additional nickel atom in the amorphous ZrSiO$_{4}$ matrix, mean over cells' lowest sites by PBEsol on r2SCAN geometries (remark: not checked against measurements; a learned potential made the glass; charge or spin leaves the guest in some cells; an electronic state is unsure; this method may prefer other sites; inside a band) -> trap level E$_{t}$ − E$_{v}$ (2+/3+) -0.05 eV
third intermediate in the aqueous cleavage of the Si-N bond of SiF$_{3}$-NHSi(CH$_{3}$)$_{3}$ (a cluster model of SiCN) by F⁻, 3 further explicit waters, etchant at 1 mol/L, associative path; at this point: adduct by ωB97M-V/SMD//B3LYP-D4 -> Wiberg bond index of the Si–N bond to the leaving group 0.42, IAO-derived charge of the silicon center 1.95 e, IAO partial charge of the leaving nitrogen atom -0.92 e, bond order (Wiberg) of the new Si–O linkage 0.56
the reaction 1/2 W(s) + HI(g) → 1/2 WI2(s) + 1/2 H2(g) by RPBE//rev-vdW-DF2 (remark: not checked against measurements) -> ΔE$_{rxn}$ (electronic) -0.26 eV, ΔG$_{rxn}$ (200 °C, each gas at 1 bar) 0.22 eV, ΔG$_{rxn}$ (300 °C, each gas at 1 bar) 0.31 eV, ΔG$_{rxn}$ (400 °C, each gas at 1 bar) 0.40 eV
oxidation of the Ge-Si bond in the SiGe cluster model Ge(GeH$_{3}$)(SiH$_{3}$)(OH)-SiH$_{3}$ by aqueous peracetic acid, 3 further explicit waters, etchant at 1 mol/L, multistep oxidation by ωB97M-V/SMD//B3LYP-D4 (remark: this method missed its lab check; the vibrations don't confirm a saddle) -> electronic energy of TS1 (Si–O bond formation) relative to the isolated reactants 9.7 kJ mol⁻¹
bare Ge(100) p(2×2) surface with tilted dimers, Al atom (in C4H10AlO; bonded to O and C, and to 2 Ge of the surface) of the adsorbed product of the step AlMe2(OiPr) → AlMe(OiPr)* + Me*, coverage 0.78 per nm² by HSE06 ΔSCF on r2SCAN+rVV10 geometries (remark: not checked against measurements; the product may have lower forms) -> Al 2p3/2 XPS chemical shift with respect to Al bound to O and 2 C in gas-phase dimethylaluminium isopropoxide -0.77 eV
alpha-Al$_{2}$O$_{3}$ (space group R-3c), point defect Re$_{\mathrm{Al}}$, charge -1, spin 1/2, about C1 symmetry, nucleus: Re with 6 O at 2.08 to 2.13 Å, part of the defect and with the most spin by r2SCAN on HSE06 geometries -> net spin within the atom's Voronoi cell 0.771 electrons
reaction CoCp(CO)2* → Co(CO)2* + (Cp)* on Si-terminated CoSi2(111) precovered with 16.1 Si per nm², 1.49 nm² cell by RPBE//rev-vdW-DF2 (remark: DFT didn't follow the whole path; the clean surface's value is doubtful; it binds differently on the clean surface) -> coverage-induced shift of the transition-state energy from its clean-surface value, both relative to the gas phase -0.03 eV
monoclinic Ga$_{2}$O$_{3}$, point defect K$_{\mathrm{Ga}}$, octahedral Ga site, charge -2, no free-carrier scattering, 1e20 defects/cm³ by HSE06 (partly with r2SCAN force constants) + T-matrix and Boltzmann transport (remark: the same calculation in r2SCAN missed its lab check on dopants that give free carriers; the defect's scattering is probably a little low) -> mean phonon-defect scattering rate τ⁻¹ at a frequency of 1.5 THz 3.6 ns⁻¹, mean phonon-defect scattering rate τ⁻¹ at a frequency of 2 THz 16 ns⁻¹, mean phonon-defect scattering rate τ⁻¹ at a frequency of 3 THz 100 ns⁻¹, mean phonon-defect scattering rate τ⁻¹ at a frequency of 4 THz 100 ns⁻¹, mean phonon-defect scattering rate τ⁻¹ at a frequency of 6 THz 88 ns⁻¹
an O vacancy with added N near the interface of amorphous HfO2 on amorphous SiO2, 0.8 Å into the amorphous SiO2 from interface 1 by r2SCAN meta-GGA (remark: one site in one model; not checked against measurements) -> E$_{b}$(N) at constant q = 0 (vs. free N atom, E$_{b}$ > 0 means bound) 5.23 eV, energy gain on capture of a free N atom (positive if bound), Fermi level at the centre of the a-HfO$_{2}$ gap 6.41 eV, energy released on binding a free N atom, with the Fermi level at the conduction-band minimum of amorphous HfO$_{2}$ 8.63 eV
elementary step cyclo[C(CH$_{2}$CH$_{3}$)CH$_{2}$CH$_{2}$CH$_{2}$CH]* → cyclo[C(CH$_{2}$CH$_{3}$)CH$_{2}$CH$_{2}$CHCH]* + H* on the Ir(100) surface by rev-vdW-DF2 -> stretched C-H bond length in the TS geometry (bond breaking) 1.49 Å, absolute value of the transition-state imaginary frequency, frozen slab 773 cm-1, q$_{Bader}$(ads) at the TS -0.01 e, zero-point energy correction to the forward activation energy -0.12 eV
formation of Al(C$_{2}$H$_{4}$)(C$_{2}$H$_{5}$)$_{2}$ and NH$_{3}$ from Al(C$_{2}$H$_{5}$)$_{3}$ and NH$_{2}$ via gas-phase abstraction by CCSD(T)//ωB97X-D3(BJ) -> enthalpy change from reactants to products at 298 K -84.4 kJ mol⁻¹
reaction Al(CH$_{3}$CH(CH$_{2}$)CH$_{3}$)2(Cp)* → Al(CH$_{3}$CH(CH$_{2}$)CH$_{3}$)(Cp)* + CH$_{3}$CH(CH$_{2}$)CH$_{3}$* on Al-terminated Ni$_{2}$Al$_{3}$(10-11) by harmonic transition-state theory on r2SCAN+rVV10//rev-vdW-DF2 (remark: the same calculation in rev-vdW-DF2 missed its lab check on barriers) -> 300 °C reverse rate constant per site at unit coverages, log10(k/s⁻¹) 5.2, log10 of the reactive sticking probability at 300 °C 0.0
Si, Al$_{\mathrm{Si}}$–Te$_{\mathrm{Si}}$ center, net spin 0 μB at charge +1 and 1 μB at charge 0 by HSE06 hybrid DFT (remark: depends on the cell's size; such values missed their lab check) -> free-to-bound emission linewidth at 0 K (hole capture in charge state 0) 0.06 eV
Ga_Hf near the a-HfO$_{2}$/a-InGa$_{3}$Zn$_{2}$O$_{8}$ interface, 1.7 Å into the amorphous HfO2 from interface 1, at a site bonded to 5 O by HSE06 hybrid DFT (remark: one site in one model; this method missed its lab check) -> A$_{iso}$(17O) of the atom with the highest spin population, q = 0 -47.1 MHz
amorphous Si4O5N2, reaction Si-N + H2 → Si-H + H-N of one molecule with one Si-N bond, at one 1.8 Å bond picked for a low transition state, with the attacked Si bonded to 3 N and 1 O, and the leaving N to 3 Si at angles of 88° and 129° to the bond, in the product by r2SCAN+rVV10 (remark: a learned potential made the glass) -> internuclear distance r between the attacked silicon and the leaving nitrogen 3.00 Å, separation between the Si under attack and the incoming molecule's attacking H 1.47 Å, interatomic distance between the reacting molecule's attacking H and the migrating H 2.91 Å, distance between the leaving N and the transferred H 1.02 Å
cubic Sc2O3 (space group Ia-3), interstitial Ge, in the lowest form on its migration path by r2SCAN meta-GGA (remark: not checked against measurements) -> lowest eigenvalue of the elastic dipole tensor in charge state 0 (positive for lattice expansion) 15.9 eV, P$_{2}$ (q = 0), elastic dipole tensor eigenvalue with P$_{1}$ ≤ P$_{2}$ ≤ P$_{3}$ (positive for expansion) 15.9 eV, maximum eigenvalue of the elastic dipole tensor P$_{ij}$ for q = 0 (positive = expansive) 21.3 eV
Se-doped AlN (P63mc, 6.25% of N sites substituted, 3.0×10²¹ cm⁻³), periodic array of neutral dopants, at the undoped r2SCAN lattice, no spin-orbit coupling by TASK on r2SCAN geometries (remark: not checked against measurements; the structure may be peculiar to so small a cell; one dopant per cell can't show mixed charge states) -> free-carrier-to-dopant ratio n$_{free}$/N$_{dop}$ (carriers in host bands) 0.00
shorted PbTiO$_{3}$-based FeCAP (P4mm phase, (001) orientation) with Rh(001) electrodes, 16 cation planes thick, ending in TiO2 below and PbO above, fcc Rh strained to fit the film, abrupt single-domain model, polarized away from the top interface by HSE06 band edges on the r2SCAN+rVV10 line-up (remark: this method missed its lab check; carriers spilled into the film in r2SCAN+rVV10, so barriers and fields reflect a pinned band edge, not the interface) -> conduction-band offset from the electrode Fermi level (P away from the interface) 1.39 eV, electron barrier height for polarization directed toward the interface 0.07 eV, hole SBH at the interface on the tail side of the polarization vector 1.48 eV, p-type Schottky barrier with polarisation pointing towards the interface 2.80 eV
interstitial O near the interface of SiO2 on Si(111), 2.9 Å into the amorphous SiO2 from interface 1, bonded to 1 O + 1 Si at charge 0, bonded to 2 Si at charge -2 by r2SCAN meta-GGA (remark: one site in one model; one charge is only metastable; includes a wider rearrangement of the stack; the same calculation in HSE06 missed its lab check) -> Fermi energy relative to the Si VBM at which charge states 0 and -2 are equally stable -0.34 eV, Fermi energy relative to the Si VBM at which charge states -1 and -2 are equally stable -0.76 eV
AlH(CH$_{3}$)$_{2}$* → Al(CH$_{3}$)$_{2}$* + H* on Al-terminated RuAl(100) with 3.1 Cp nm⁻² preadsorbed, 1.61 nm² cell by RPBE//rev-vdW-DF2 (remark: an adsorbed state may be short-lived) -> forward barrier E$_{a}$,fwd, referenced to the adsorbed reactant 1.12 eV, activation barrier for the back reaction starting from separately adsorbed products 1.20 eV
MgO, Sc$_{\mathrm{Mg}}$–V$_{\mathrm{O}}$ center, in its lowest form at each charge by HSE06 hybrid DFT (remark: not checked against measurements) -> E$_{f}$(strained) − E$_{f}$(unstrained) for q = +1 at E$_{F}$ = E$_{VBM}$, hydrostatic ΔV/V$_{0}$ = -1.5% 96 meV, E$_{f}$(strained) − E$_{f}$(unstrained) for q = +1 at E$_{F}$ = E$_{VBM}$, hydrostatic ΔV/V$_{0}$ = +1.5% -96 meV, E$_{f}$(ε) − E$_{f}$(0) for charge state q = +1 with E$_{F}$ at the VBM, biaxial strain ε = -2% in the (001) plane, most favorable orientation 208 meV, E$_{f}$(ε) − E$_{f}$(0) for charge state q = +1 with E$_{F}$ at the VBM, biaxial strain ε = +2% in the (001) plane, most favorable orientation -156 meV, E$_{form}$(ε = -1%) − E$_{form}$(ε = 0), uniaxial σ ∥ [110], q = +1, E$_{F}$ = E$_{V}$, lowest-energy orientation 70 meV, E$_{form}$(ε = +1%) − E$_{form}$(ε = 0), uniaxial σ ∥ [110], q = +1, E$_{F}$ = E$_{V}$, lowest-energy orientation 1 meV
α-quartz SiO$_{2}$(0001) with 9.7 geminal silanols/nm² and 2.8 added HCl/nm², one impact of a neutral 25 eV Ar atom, incident along the normal, aimed at a point 0.1 Å from the highest Si atom, on a line that passes 1.83 Å from H 1.2 Å above the top and 1.46 Å from H 0.7 Å above the top, slab at 0 K by r2SCAN molecular dynamics (remark: the total energy wasn't well conserved; one trajectory, not a mean) -> highest single-atom silicon recoil energy in the target 2.90 eV, highest single-atom oxygen recoil energy in the target 7.00 eV, highest single-atom hydrogen recoil energy in the target 1.10 eV, highest single-atom chlorine recoil energy in the target 0.44 eV
monoclinic HfO$_{2}$, Ba$_{\mathrm{Hf}}$–F$_{\mathrm{i}}$ center, charge -3, on the O site with 3 Hf at 2.04 to 2.14 Å, atom: O with 3 Hf at 1.97 to 2.81 Å, 2 O at 2.36 to 2.54 Å, 1 F at 2.47 Å and 1 Ba at 2.51 Å, part of the defect by r2SCAN ΔSCF (remark: such values missed their lab check) -> ΔE$_{B}$(O 1s) relative to the perfect-crystal O site average -1.79 eV, initial-state contribution to the O 1s core-level shift relative to the average over O sites in the perfect crystal -1.70 eV, screening contribution to the O 1s binding-energy shift vs. the oxygen site average in the pristine crystal -0.09 eV
one Co interstitial in carbon-doped oxide (SiCOH) with a methyl-to-Si ratio of 1/3, mean over cells' lowest sites by PBEsol on r2SCAN geometries (remark: not checked against measurements; the glass is a bond-switching model) -> trap level E$_{t}$ − E$_{v}$ (+/2+) 1.07 eV, trap level E$_{t}$ − E$_{v}$ (0/+) 3.63 eV, trap level E$_{t}$ − E$_{v}$ (-/0) 4.20 eV